{"compound": "NaNdS2", "space_group": "R-3m, No. 166", "method": "r2SCAN+rVV10", "shear modulus G [GPa]": 31, "Young's modulus E [GPa]": 76}
{"compound": "Nb2Mo2O11(001) surface", "space_group": "C2/m, No. 12", "method": "r2SCAN+rVV10", "ionization potential (semilocal DFT) [eV]": 8.63, "semi-local DFT electron affinity (EA) [eV]": 6.50}
{"compound": "La3BiN", "space_group": "Pm-3m", "method": "r2SCAN+rVV10", "heat of formation [eV/atom]": -1.2}
{"compound": "Cd2Sn3S8", "space_group": "R-3m, No. 166", "method": "HSE06+D3", "heat of formation [eV/atom]": -0.5}
{"compound": "Y2ScAlO6", "space_group": "Cmc2_1, No. 36", "method": "r2SCAN+rVV10", "net magnetization [μB per atom]": 0.0}
{"compound": "Mg5Al3", "space_group": "P6_3/mcm, No. 193", "method": "r²SCAN", "net magnetization [μB per atom]": 0.0}
{"compound": "Na7MgScGe4Se12", "space_group": "P2, No. 3", "method": "r²SCAN", "atomic volume [Å³ per atom]": 25}
{"compound": "Ni2Pd4GaSi5", "space_group": "P2_1, No. 4", "method": "r²SCAN", "heat of formation [eV/atom]": -0.5}
{"compound": "Y4GaO6(AsO4)", "space_group": "Cc, No. 9", "method": "r²SCAN", "calculated density [g/cm^3]": 4.80, "energy above the convex hull of competing phases [meV/atom]": 57, "energy of cohesion [eV/atom]": 6.25}
{"compound": "RuRh7As4(111) surface", "space_group": "P-43m, No. 215", "system": "slab: large", "method": "the study of adsorption in BEEF-vdW (on RPBE's structures)", "BEEF-vdW error estimate for E_ads(H) [eV]": 0.08, "BEEF-vdW error estimate for E_ads(S) [eV]": 0.16, "BEEF-vdW ensemble standard deviation of E_ads(H) − E_ads(S) [eV]": 0.12}
{"compound": "NaNi17CuIn36Sn5(010) surface", "space_group": "P1, No. 1", "method": "RPBE", "O adsorption energy (RPBE) [eV]": 0.34}
{"compound": "Cu3S2", "space_group": "R-3m", "system": "(0001) surface, slab: large", "method": "RPBE", "H adsorption energy (RPBE) [eV]": 0.41}